Relaxed structures from a DFT study of atomic F adsorbed on Si-terminated PtSi(011) (axes b < a < c) precovered with 5.1 F per nm²

They can include metastable forms and reference structures, such as a clean host or a free molecule. Learned potentials proposed many of the starting structures, and made any amorphous part.

A slab (F9Pt48Si48), relaxed in rev-vdW-DF2 with the first 48 atoms held:
105
Lattice="13.2958 0 0 -5.9615 11.8844 0 0 0 25" pbc="T T F"
Si 6.135 1.099 6
Si 12.101 1.52 6
Si 1.321 4.07 6
Si 7.286 4.491 6
Si -3.494 7.041 6
Si 2.472 7.462 6
Si 4.988 10.012 6
Si -2.342 10.433 6
Pt 3.877 0.831 6.859
Pt 8.06 2.352 6.859
Pt -0.938 3.802 6.859
Pt 3.245 5.323 6.859
Pt 7.544 6.773 6.859
Pt -1.569 8.294 6.859
Pt 2.729 9.744 6.859
Pt 6.912 11.265 6.859
Pt 10.164 0.376 7.21
Pt 1.167 1.826 7.21
Pt 5.35 3.347 7.21
Pt 9.648 4.797 7.21
Pt 0.535 6.318 7.21
Pt 4.834 7.768 7.21
Pt -4.279 9.289 7.21
Pt 0.019 10.739 7.21
Si 7.906 0.108 8.069
Si 10.422 2.658 8.069
Si 3.091 3.079 8.069
Si 5.607 5.629 8.069
Si -1.723 6.051 8.069
Si 0.793 8.601 8.069
Si 6.758 9.022 8.069
Si -4.021 11.572 8.069
Si 4.608 0.151 9.099
Si 7.124 2.701 9.099
Si -0.206 3.122 9.099
Si 2.31 5.672 9.099
Si 8.275 6.093 9.099
Si -2.505 8.643 9.099
Si 3.461 9.065 9.099
Si 5.977 11.615 9.099
Pt 0.567 0.984 9.958
Pt 4.866 2.433 9.958
Pt 9.049 3.955 9.958
Pt 0.051 5.405 9.958
Pt 4.234 6.926 9.958
Pt 8.533 8.376 9.958
Pt -0.58 9.897 9.958
Pt 3.719 11.347 9.958
Pt 5.801 9.384 10.242
Pt 6.933 0.47 10.262
Pt 11.176 1.953 10.27
Pt 2.124 3.438 10.264
Pt 6.368 4.949 10.296
Pt -2.691 6.4 10.259
Pt 1.547 7.898 10.276
Pt -3.26 10.868 10.302
Si 2.844 1.301 11.093
Si 8.926 1.65 11.076
Si -1.961 4.261 11.075
Si 4.116 4.621 11.085
Si 6.537 7.252 11.133
Si -0.698 7.588 11.067
Si 1.705 10.215 11.076
Si 7.798 10.534 11.075
Si 9.182 7.552 12.223
Si -0.469 1.228 12.294
Si 5.505 1.636 12.295
Si 8.003 4.191 12.298
Si 0.699 4.589 12.297
Si 3.162 7.137 12.284
Si -1.62 10.128 12.29
Si 4.348 10.535 12.279
Pt 5.142 8.287 12.898
Pt 10.005 5.35 13.044
Pt 10.466 0.963 13.065
Pt 1.531 2.391 13.063
Pt 5.673 3.95 13.088
Pt 0.84 6.902 13.071
Pt -1.813 7.839 13.146
Pt -3.966 9.818 13.127
Pt 6.669 10.847 13.08
Pt 0.369 11.31 13.061
Pt 3.556 0.418 13.18
Pt 7.805 1.901 13.16
Pt -1.263 3.39 13.171
Pt 3 4.865 13.166
Pt 2.388 9.337 13.172
Pt 7.274 6.407 13.264
Si 1.276 0.107 14.072
Si 3.772 2.724 14.109
Si 9.765 3.122 14.1
Si -1.051 5.687 14.101
Si 4.989 6.141 14.087
Si 0.132 9.067 14.1
Si 2.617 11.633 14.1
Si 8.022 8.357 14.543
F 6.91 9.062 15.477
F 0.965 0.267 15.638
F 4.646 6.323 15.643
F 9.024 7.747 15.643
F 4.01 2.546 15.684
F 9.499 3.264 15.673
F -0.84 5.537 15.681
F -0.149 9.203 15.672
F 2.842 11.471 15.678

A slab (F9Pt48Si48), relaxed in rev-vdW-DF2 with the first 48 atoms held:
105
Lattice="13.2958 0 0 -5.9615 11.8844 0 0 0 25" pbc="T T F"
Si 6.135 1.099 6
Si 12.101 1.52 6
Si 1.321 4.07 6
Si 7.286 4.491 6
Si -3.494 7.041 6
Si 2.472 7.462 6
Si 4.988 10.012 6
Si -2.342 10.433 6
Pt 3.877 0.831 6.859
Pt 8.06 2.352 6.859
Pt -0.938 3.802 6.859
Pt 3.245 5.323 6.859
Pt 7.544 6.773 6.859
Pt -1.569 8.294 6.859
Pt 2.729 9.744 6.859
Pt 6.912 11.265 6.859
Pt 10.164 0.376 7.21
Pt 1.167 1.826 7.21
Pt 5.35 3.347 7.21
Pt 9.648 4.797 7.21
Pt 0.535 6.318 7.21
Pt 4.834 7.768 7.21
Pt -4.279 9.289 7.21
Pt 0.019 10.739 7.21
Si 7.906 0.108 8.069
Si 10.422 2.658 8.069
Si 3.091 3.079 8.069
Si 5.607 5.629 8.069
Si -1.723 6.051 8.069
Si 0.793 8.601 8.069
Si 6.758 9.022 8.069
Si -4.021 11.572 8.069
Si 4.608 0.151 9.099
Si 7.124 2.701 9.099
Si -0.206 3.122 9.099
Si 2.31 5.672 9.099
Si 8.275 6.093 9.099
Si -2.505 8.643 9.099
Si 3.461 9.065 9.099
Si 5.977 11.615 9.099
Pt 0.567 0.984 9.958
Pt 4.866 2.433 9.958
Pt 9.049 3.955 9.958
Pt 0.051 5.405 9.958
Pt 4.234 6.926 9.958
Pt 8.533 8.376 9.958
Pt -0.58 9.897 9.958
Pt 3.719 11.347 9.958
Pt 6.934 0.454 10.234
Pt 11.176 1.956 10.275
Pt 2.124 3.44 10.264
Pt 6.371 4.926 10.259
Pt -2.696 6.412 10.286
Pt 1.55 7.9 10.258
Pt 5.79 9.378 10.26
Pt -3.268 10.863 10.267
Si 2.842 1.29 11.074
Si 8.939 1.65 11.1
Si -1.998 4.272 11.087
Si 4.126 4.617 11.07
Si 6.526 7.233 11.073
Si -0.693 7.585 11.076
Si 1.707 10.205 11.079
Si 7.786 10.552 11.075
Si -0.471 1.192 12.286
Si 5.475 1.601 12.274
Si 8.073 4.124 12.346
Si 0.738 4.604 12.269
Si 3.228 7.16 12.289
Si 9.211 7.509 12.308
Si -1.623 10.082 12.28
Si 4.384 10.584 12.317
Pt 5.662 3.936 13.033
Pt 0.893 6.918 13.047
Pt 0.355 11.242 13.043
Pt 10.445 1.053 13.112
Pt 7.699 1.845 13.068
Pt 1.549 2.368 13.055
Pt -1.174 3.399 13.104
Pt 7.25 6.328 13.146
Pt 5.218 8.329 13.059
Pt -3.954 9.841 13.058
Pt 3.556 0.387 13.157
Pt 3.012 4.868 13.158
Pt 10.043 5.279 13.161
Pt -1.797 7.802 13.169
Pt 2.445 9.351 13.171
Pt 6.678 10.8 13.158
Si 1.298 0.132 14.094
Si 3.785 2.709 14.085
Si -0.985 5.682 14.096
Si 4.984 6.082 14.085
Si 7.459 8.629 14.093
Si 0.162 9.038 14.098
Si 2.607 11.682 14.068
Si 10.067 3.097 14.555
F 8.663 3.186 15.365
F 1.049 0.26 15.671
F 4.018 2.54 15.661
F -0.666 5.519 15.655
F 4.734 6.209 15.663
F 7.676 8.466 15.672
F -0.086 9.163 15.675
F 2.769 11.539 15.656
F 11.04 3.089 15.846

A slab (F9Pt48Si48), relaxed in rev-vdW-DF2 with the first 48 atoms held:
105
Lattice="13.2958 0 0 -5.9615 11.8844 0 0 0 22.5" pbc="T T F"
Si 6.135 1.099 6
Si 12.101 1.52 6
Si 1.321 4.07 6
Si 7.286 4.491 6
Si -3.494 7.041 6
Si 2.472 7.462 6
Si 4.988 10.012 6
Si -2.342 10.433 6
Pt 3.877 0.831 6.859
Pt 8.06 2.352 6.859
Pt -0.938 3.802 6.859
Pt 3.245 5.323 6.859
Pt 7.544 6.773 6.859
Pt -1.569 8.294 6.859
Pt 2.729 9.744 6.859
Pt 6.912 11.265 6.859
Pt 10.164 0.376 7.21
Pt 1.167 1.826 7.21
Pt 5.35 3.347 7.21
Pt 9.648 4.797 7.21
Pt 0.535 6.318 7.21
Pt 4.834 7.768 7.21
Pt -4.279 9.289 7.21
Pt 0.019 10.739 7.21
Si 7.906 0.108 8.069
Si 10.422 2.658 8.069
Si 3.091 3.079 8.069
Si 5.607 5.629 8.069
Si -1.723 6.051 8.069
Si 0.793 8.601 8.069
Si 6.758 9.022 8.069
Si -4.021 11.572 8.069
Si 4.608 0.151 9.099
Si 7.124 2.701 9.099
Si -0.206 3.122 9.099
Si 2.31 5.672 9.099
Si 8.275 6.093 9.099
Si -2.505 8.643 9.099
Si 3.461 9.065 9.099
Si 5.977 11.615 9.099
Pt 0.567 0.984 9.958
Pt 4.866 2.433 9.958
Pt 9.049 3.955 9.958
Pt 0.051 5.405 9.958
Pt 4.234 6.926 9.958
Pt 8.533 8.376 9.958
Pt -0.58 9.897 9.958
Pt 3.719 11.347 9.958
Pt 11.171 1.962 10.221
Pt 1.541 7.888 10.241
Pt 6.959 0.471 10.32
Pt 2.12 3.44 10.268
Pt 6.363 4.924 10.268
Pt -2.688 6.41 10.268
Pt 5.778 9.389 10.252
Pt -3.277 10.86 10.262
Si 2.852 1.293 11.066
Si -1.971 4.259 11.078
Si 4.12 4.612 11.078
Si 6.512 7.247 11.066
Si -0.694 7.581 11.082
Si 1.775 10.204 11.091
Si 7.768 10.556 11.064
Si 8.967 1.604 11.153
Si 5.511 1.612 12.248
Si -0.44 1.199 12.291
Si 8.018 4.132 12.293
Si 0.705 4.576 12.282
Si 3.201 7.123 12.281
Si 9.185 7.528 12.288
Si -1.646 10.092 12.277
Si 4.279 10.599 12.482
Pt 10.567 1.019 12.97
Pt 0.842 6.865 13.048
Pt 5.203 8.318 13.037
Pt -3.968 9.845 13.049
Pt 0.359 11.244 13.007
Pt 3.554 0.403 13.146
Pt 1.538 2.373 13.067
Pt 5.662 3.909 13.058
Pt 9.997 5.314 13.074
Pt 7.226 6.331 13.141
Pt 2.431 9.235 13.111
Pt 6.663 10.779 13.148
Pt 7.816 1.888 13.236
Pt -1.23 3.406 13.163
Pt 3.004 4.847 13.162
Pt -1.815 7.818 13.166
Si 1.278 0.119 14.087
Si 3.778 2.701 14.097
Si 9.788 3.028 14.125
Si -1.046 5.673 14.102
Si 4.959 6.086 14.084
Si 7.436 8.631 14.075
Si 0.194 9.04 14.06
Si 7.326 0.334 14.966
F -0.034 9.16 15.646
F 1.046 0.245 15.667
F 3.977 2.54 15.676
F 9.685 3.19 15.719
F -0.804 5.515 15.679
F 4.719 6.219 15.663
F 7.642 8.469 15.655
F 2.51 11.404 15.724
F 6.278 0.692 16.111

A slab (F9Pt48Si48), relaxed in rev-vdW-DF2 with the first 48 atoms held:
105
Lattice="13.2958 0 0 -5.9615 11.8844 0 0 0 22.5" pbc="T T F"
Si 6.135 1.099 6
Si 12.101 1.52 6
Si 1.321 4.07 6
Si 7.286 4.491 6
Si -3.494 7.041 6
Si 2.472 7.462 6
Si 4.988 10.012 6
Si -2.342 10.433 6
Pt 3.877 0.831 6.859
Pt 8.06 2.352 6.859
Pt -0.938 3.802 6.859
Pt 3.245 5.323 6.859
Pt 7.544 6.773 6.859
Pt -1.569 8.294 6.859
Pt 2.729 9.744 6.859
Pt 6.912 11.265 6.859
Pt 10.164 0.376 7.21
Pt 1.167 1.826 7.21
Pt 5.35 3.347 7.21
Pt 9.648 4.797 7.21
Pt 0.535 6.318 7.21
Pt 4.834 7.768 7.21
Pt -4.279 9.289 7.21
Pt 0.019 10.739 7.21
Si 7.906 0.108 8.069
Si 10.422 2.658 8.069
Si 3.091 3.079 8.069
Si 5.607 5.629 8.069
Si -1.723 6.051 8.069
Si 0.793 8.601 8.069
Si 6.758 9.022 8.069
Si -4.021 11.572 8.069
Si 4.608 0.151 9.099
Si 7.124 2.701 9.099
Si -0.206 3.122 9.099
Si 2.31 5.672 9.099
Si 8.275 6.093 9.099
Si -2.505 8.643 9.099
Si 3.461 9.065 9.099
Si 5.977 11.615 9.099
Pt 0.567 0.984 9.958
Pt 4.866 2.433 9.958
Pt 9.049 3.955 9.958
Pt 0.051 5.405 9.958
Pt 4.234 6.926 9.958
Pt 8.533 8.376 9.958
Pt -0.58 9.897 9.958
Pt 3.719 11.347 9.958
Pt 2.134 3.442 10.242
Pt 6.938 0.458 10.259
Pt 11.175 1.956 10.276
Pt 6.369 4.926 10.302
Pt -2.696 6.412 10.262
Pt 1.547 7.895 10.27
Pt 5.791 9.38 10.264
Pt -3.261 10.892 10.297
Si 2.87 1.31 11.133
Si 8.931 1.646 11.067
Si -1.963 4.273 11.076
Si 4.13 4.592 11.076
Si 6.511 7.243 11.093
Si -0.702 7.592 11.076
Si 1.706 10.204 11.075
Si 7.784 10.563 11.085
Si 5.514 1.61 12.223
Si -0.506 1.195 12.284
Si 8.009 4.186 12.29
Si 0.681 4.593 12.279
Si 3.198 7.17 12.294
Si 9.172 7.578 12.295
Si -1.626 10.133 12.298
Si 4.366 10.532 12.297
Pt 1.475 2.345 12.898
Pt 0.377 11.293 13.044
Pt 10.468 0.96 13.071
Pt 7.816 1.897 13.146
Pt 5.663 3.876 13.126
Pt 3.002 4.904 13.08
Pt 9.998 5.368 13.061
Pt 0.837 6.906 13.065
Pt 5.199 8.333 13.063
Pt -3.956 9.892 13.088
Pt -1.279 3.395 13.172
Pt 7.223 6.36 13.18
Pt -1.824 7.843 13.16
Pt 2.404 9.332 13.171
Pt 6.667 10.807 13.166
Pt 3.607 0.465 13.264
Si 1.322 0.199 14.087
Si 9.76 3.125 14.1
Si -1.051 5.69 14.1
Si 4.943 6.05 14.072
Si 7.439 8.666 14.109
Si 0.136 9.065 14.1
Si 2.616 11.63 14.101
Si 4.354 2.416 14.543
F 3.242 3.12 15.478
F 0.979 0.381 15.643
F 5.356 1.805 15.643
F 4.632 6.21 15.638
F 9.479 3.261 15.672
F -0.824 5.529 15.678
F 7.678 8.489 15.684
F -0.13 9.206 15.673
F 2.827 11.479 15.681

A slab (F9Pt48Si48), relaxed in rev-vdW-DF2 with the first 48 atoms held:
105
Lattice="13.2958 0 0 -5.9615 11.8844 0 0 0 22.5" pbc="T T F"
Si 6.135 1.099 6
Si 12.101 1.52 6
Si 1.321 4.07 6
Si 7.286 4.491 6
Si -3.494 7.041 6
Si 2.472 7.462 6
Si 4.988 10.012 6
Si -2.342 10.433 6
Pt 3.877 0.831 6.859
Pt 8.06 2.352 6.859
Pt -0.938 3.802 6.859
Pt 3.245 5.323 6.859
Pt 7.544 6.773 6.859
Pt -1.569 8.294 6.859
Pt 2.729 9.744 6.859
Pt 6.912 11.265 6.859
Pt 10.164 0.376 7.21
Pt 1.167 1.826 7.21
Pt 5.35 3.347 7.21
Pt 9.648 4.797 7.21
Pt 0.535 6.318 7.21
Pt 4.834 7.768 7.21
Pt -4.279 9.289 7.21
Pt 0.019 10.739 7.21
Si 7.906 0.108 8.069
Si 10.422 2.658 8.069
Si 3.091 3.079 8.069
Si 5.607 5.629 8.069
Si -1.723 6.051 8.069
Si 0.793 8.601 8.069
Si 6.758 9.022 8.069
Si -4.021 11.572 8.069
Si 4.608 0.151 9.099
Si 7.124 2.701 9.099
Si -0.206 3.122 9.099
Si 2.31 5.672 9.099
Si 8.275 6.093 9.099
Si -2.505 8.643 9.099
Si 3.461 9.065 9.099
Si 5.977 11.615 9.099
Pt 0.567 0.984 9.958
Pt 4.866 2.433 9.958
Pt 9.049 3.955 9.958
Pt 0.051 5.405 9.958
Pt 4.234 6.926 9.958
Pt 8.533 8.376 9.958
Pt -0.58 9.897 9.958
Pt 3.719 11.347 9.958
Pt 1.538 7.888 10.234
Pt 6.94 0.468 10.275
Pt 11.181 1.951 10.285
Pt 2.12 3.436 10.267
Pt 6.363 4.927 10.264
Pt -2.689 6.413 10.259
Pt 5.787 9.389 10.259
Pt -3.268 10.866 10.26
Si 2.848 1.292 11.074
Si 8.955 1.616 11.087
Si -1.964 4.268 11.076
Si 4.12 4.605 11.074
Si 6.518 7.244 11.07
Si -0.699 7.588 11.079
Si 1.709 10.216 11.1
Si 7.78 10.563 11.073
Si -0.511 1.202 12.308
Si 5.519 1.601 12.286
Si 8.026 4.211 12.269
Si 0.685 4.557 12.281
Si 3.218 7.099 12.275
Si 9.194 7.582 12.289
Si -1.56 10.151 12.317
Si 4.308 10.553 12.346
Pt 10.025 5.388 13.047
Pt 0.835 6.845 13.043
Pt 5.221 8.312 13.034
Pt 7.805 1.961 13.105
Pt 1.515 2.365 13.059
Pt 5.663 3.934 13.054
Pt 2.439 9.197 13.069
Pt -3.949 9.885 13.059
Pt 6.647 10.805 13.146
Pt 0.499 11.296 13.111
Pt 3.566 0.414 13.158
Pt 10.419 0.947 13.161
Pt -1.275 3.379 13.169
Pt 2.993 4.839 13.157
Pt 7.243 6.362 13.158
Pt -1.793 7.865 13.171
Si 1.276 0.139 14.093
Si 3.778 2.706 14.094
Si 9.762 3.154 14.096
Si -1.048 5.685 14.098
Si 4.966 6.085 14.085
Si 7.444 8.669 14.085
Si 0.219 9.055 14.068
Si 2.495 11.875 14.555
F 3.205 10.661 15.365
F 1.033 0.26 15.672
F 4.005 2.541 15.671
F 9.474 3.365 15.655
F -0.825 5.519 15.675
F 4.711 6.217 15.661
F 7.669 8.502 15.662
F 0.017 9.136 15.656
F 8.01 0.853 15.848

A slab (F9Pt48Si48), relaxed in rev-vdW-DF2 with the first 48 atoms held:
105
Lattice="13.2958 0 0 -5.9615 11.8844 0 0 0 22.5" pbc="T T F"
Si 6.135 1.099 6
Si 12.101 1.52 6
Si 1.321 4.07 6
Si 7.286 4.491 6
Si -3.494 7.041 6
Si 2.472 7.462 6
Si 4.988 10.012 6
Si -2.342 10.433 6
Pt 3.877 0.831 6.859
Pt 8.06 2.352 6.859
Pt -0.938 3.802 6.859
Pt 3.245 5.323 6.859
Pt 7.544 6.773 6.859
Pt -1.569 8.294 6.859
Pt 2.729 9.744 6.859
Pt 6.912 11.265 6.859
Pt 10.164 0.376 7.21
Pt 1.167 1.826 7.21
Pt 5.35 3.347 7.21
Pt 9.648 4.797 7.21
Pt 0.535 6.318 7.21
Pt 4.834 7.768 7.21
Pt -4.279 9.289 7.21
Pt 0.019 10.739 7.21
Si 7.906 0.108 8.069
Si 10.422 2.658 8.069
Si 3.091 3.079 8.069
Si 5.607 5.629 8.069
Si -1.723 6.051 8.069
Si 0.793 8.601 8.069
Si 6.758 9.022 8.069
Si -4.021 11.572 8.069
Si 4.608 0.151 9.099
Si 7.124 2.701 9.099
Si -0.206 3.122 9.099
Si 2.31 5.672 9.099
Si 8.275 6.093 9.099
Si -2.505 8.643 9.099
Si 3.461 9.065 9.099
Si 5.977 11.615 9.099
Pt 0.567 0.984 9.958
Pt 4.866 2.433 9.958
Pt 9.049 3.955 9.958
Pt 0.051 5.405 9.958
Pt 4.234 6.926 9.958
Pt 8.533 8.376 9.958
Pt -0.58 9.897 9.958
Pt 3.719 11.347 9.958
Pt 5.801 9.384 10.242
Pt 6.933 0.47 10.262
Pt 11.176 1.953 10.27
Pt 2.124 3.438 10.264
Pt 6.368 4.949 10.297
Pt -2.691 6.4 10.259
Pt 1.547 7.898 10.276
Pt -3.26 10.868 10.302
Si 2.844 1.301 11.093
Si 8.926 1.65 11.076
Si -1.961 4.261 11.075
Si 4.116 4.621 11.085
Si 6.537 7.252 11.133
Si -0.698 7.588 11.067
Si 1.705 10.215 11.076
Si 7.798 10.534 11.075
Si 9.182 7.552 12.223
Si -0.469 1.228 12.294
Si 5.505 1.636 12.295
Si 8.003 4.191 12.298
Si 0.699 4.589 12.297
Si 3.162 7.137 12.284
Si -1.62 10.128 12.29
Si 4.348 10.535 12.279
Pt 5.142 8.287 12.898
Pt 10.005 5.35 13.044
Pt 10.466 0.963 13.065
Pt 1.531 2.391 13.063
Pt 5.673 3.95 13.088
Pt 0.84 6.902 13.071
Pt -1.813 7.839 13.146
Pt -3.966 9.818 13.127
Pt 6.669 10.847 13.08
Pt 0.369 11.31 13.061
Pt 3.556 0.418 13.18
Pt 7.805 1.901 13.16
Pt -1.263 3.39 13.171
Pt 3 4.865 13.166
Pt 2.388 9.337 13.172
Pt 7.274 6.407 13.264
Si 1.276 0.107 14.072
Si 3.772 2.724 14.109
Si 9.765 3.122 14.1
Si -1.051 5.687 14.101
Si 4.989 6.141 14.087
Si 0.132 9.067 14.1
Si 2.617 11.633 14.1
Si 8.022 8.357 14.543
F 6.91 9.062 15.477
F 0.965 0.267 15.638
F 4.646 6.323 15.643
F 9.024 7.747 15.643
F 4.01 2.546 15.684
F 9.499 3.264 15.673
F -0.84 5.537 15.681
F -0.149 9.203 15.672
F 2.842 11.471 15.678

A slab (F8Pt48Si48), relaxed in rev-vdW-DF2 with the first 48 atoms held:
104
Lattice="13.2958 0 0 -5.9615 11.8844 0 0 0 22.5" pbc="T T F"
Si 6.135 1.099 6
Si 12.101 1.52 6
Si 1.321 4.07 6
Si 7.286 4.491 6
Si -3.494 7.041 6
Si 2.472 7.462 6
Si 4.988 10.012 6
Si -2.342 10.433 6
Pt 3.877 0.831 6.859
Pt 8.06 2.352 6.859
Pt -0.938 3.802 6.859
Pt 3.245 5.323 6.859
Pt 7.544 6.773 6.859
Pt -1.569 8.294 6.859
Pt 2.729 9.744 6.859
Pt 6.912 11.265 6.859
Pt 10.164 0.376 7.21
Pt 1.167 1.826 7.21
Pt 5.35 3.347 7.21
Pt 9.648 4.797 7.21
Pt 0.535 6.318 7.21
Pt 4.834 7.768 7.21
Pt -4.279 9.289 7.21
Pt 0.019 10.739 7.21
Si 7.906 0.108 8.069
Si 10.422 2.658 8.069
Si 3.091 3.079 8.069
Si 5.607 5.629 8.069
Si -1.723 6.051 8.069
Si 0.793 8.601 8.069
Si 6.758 9.022 8.069
Si -4.021 11.572 8.069
Si 4.608 0.151 9.099
Si 7.124 2.701 9.099
Si -0.206 3.122 9.099
Si 2.31 5.672 9.099
Si 8.275 6.093 9.099
Si -2.505 8.643 9.099
Si 3.461 9.065 9.099
Si 5.977 11.615 9.099
Pt 0.567 0.984 9.958
Pt 4.866 2.433 9.958
Pt 9.049 3.955 9.958
Pt 0.051 5.405 9.958
Pt 4.234 6.926 9.958
Pt 8.533 8.376 9.958
Pt -0.58 9.897 9.958
Pt 3.719 11.347 9.958
Pt 6.939 0.468 10.271
Pt 11.176 1.955 10.27
Pt 2.124 3.439 10.271
Pt 6.362 4.926 10.27
Pt -2.69 6.41 10.271
Pt 1.548 7.897 10.27
Pt 5.791 9.381 10.271
Pt -3.266 10.868 10.27
Si 2.851 1.295 11.078
Si 8.934 1.644 11.079
Si -1.963 4.266 11.078
Si 4.12 4.615 11.079
Si 6.518 7.237 11.078
Si -0.694 7.586 11.079
Si 1.704 10.209 11.078
Si 7.788 10.558 11.079
Si -0.456 1.204 12.29
Si 5.521 1.619 12.29
Si 8.025 4.176 12.291
Si 0.706 4.59 12.29
Si 3.211 7.147 12.291
Si 9.188 7.561 12.289
Si -1.603 10.118 12.291
Si 4.374 10.532 12.289
Pt 10.494 0.955 13.072
Pt 1.535 2.382 13.072
Pt 5.68 3.926 13.072
Pt 10.017 5.353 13.072
Pt 0.866 6.897 13.072
Pt 5.203 8.324 13.072
Pt -3.949 9.868 13.071
Pt 0.388 11.295 13.073
Pt 3.567 0.416 13.167
Pt 7.826 1.89 13.168
Pt -1.247 3.387 13.167
Pt 3.012 4.861 13.168
Pt 7.234 6.358 13.167
Pt -1.803 7.832 13.168
Pt 2.42 9.329 13.168
Pt 6.679 10.803 13.168
Si 1.3 0.143 14.105
Si 3.784 2.713 14.106
Si 9.782 3.114 14.105
Si -1.03 5.684 14.106
Si 4.967 6.085 14.105
Si 7.451 8.655 14.106
Si 0.153 9.056 14.106
Si 2.636 11.626 14.106
F 1.046 0.277 15.682
F 4.018 2.542 15.682
F 9.527 3.248 15.682
F -0.796 5.514 15.682
F 4.712 6.219 15.682
F 7.685 8.485 15.682
F -0.103 9.189 15.682
F 2.871 11.456 15.682
